DFT results

Task: estimate the DFT (r2SCAN) result for Si on Zn's site with added H near the interface of amorphous Al2O3 on ZnO(11-20) (2.4 Å deep in ZnO, measured from interface 1) (remark: one site in one model; not checked against measurements).
Answer: energy cost of removing the bound H as a free atom with the Fermi energy at the valence band edge E_v of ZnO 3.04 eV, H removal energy referenced to the free atom at E_F = (E_c + E_v)/2 of ZnO (positive if bound) 2.42 eV and binding energy relative to an isolated H atom with the Fermi level at the conduction band minimum of ZnO (positive = bound) 1.80 eV

Task: estimate the DFT (r2SCAN) result for an O vacancy with added H near the interface of SiO2 on relaxed Si0.5Ge0.5(001) (in the amorphous SiO2, 0.0 Å away from interface 1) (remark: one site in one model; not checked against measurements).
Answer: binding energy E_b referenced to an isolated H atom, positive for a bound state, with the defect charge unchanged at 0 1.16 eV, binding energy E_b referenced to an isolated H atom, positive for a bound state, with the defect charge unchanged at -1 4.32 eV, energy cost of removing the bound H as a free atom with the Fermi energy at the valence band edge E_v of Si0.5Ge0.5 1.52 eV, H removal energy referenced to the free atom at E_F = (E_c + E_v)/2 of Si0.5Ge0.5 (positive if bound) 1.52 eV and binding energy relative to an isolated H atom with the Fermi level at the conduction band minimum of Si0.5Ge0.5 (positive = bound) 1.82 eV

Task: estimate the HISS result for C on O's site with added H near the interface of amorphous HfO2 on amorphous In3GaZn2O8 (2.5 Å into the amorphous In3GaZn2O8 from interface 1) (remark: one site in one model; includes a wider rearrangement of the stack; its depth differs with its charge; the passivant doesn't stay bonded at the defect; not checked against measurements).
Answer: binding energy E_b referenced to an isolated H atom, positive for a bound state, with the defect charge unchanged at +4 2.11 eV, binding energy E_b referenced to an isolated H atom, positive for a bound state, with the defect charge unchanged at +3 3.53 eV, hydrogen binding energy (positive when bound, relative to the free atom) for E_F at the top of the valence band of amorphous In3GaZn2O8 4.25 eV, binding energy with respect to atomic H (positive = exothermic binding) at E_F = E_V + E_g/2 of amorphous In3GaZn2O8 2.66 eV and binding energy E_b referenced to an isolated H atom, positive for a bound state, for the Fermi level at the conduction band minimum of amorphous In3GaZn2O8 2.73 eV

Q: What does DFT (r2SCAN) give for oxygen vacancy with incorporated hydrogen near the interface between amorphous Al2O3 and the amorphous In3GaZn2O8 beneath it (in the amorphous Al2O3, 1.3 Å away from interface 1) (remark: one site in one model; the defect moves or rebonds away from this site; a lower state of another sort isn't counted; a lower structure may be missing; the passivant doesn't stay bonded at the defect; includes a wider rearrangement of the stack; not checked against measurements)?
A: The hydrogen binding energy (positive when bound, relative to the free atom) for E_F at the top of the valence band of amorphous In3GaZn2O8 is 4.70 eV, the binding energy with respect to atomic H (positive = exothermic binding) at E_F = E_V + E_g/2 of amorphous In3GaZn2O8 is 4.11 eV and the binding energy E_b referenced to an isolated H atom, positive for a bound state, for the Fermi level at the conduction band minimum of amorphous In3GaZn2O8 is 3.52 eV.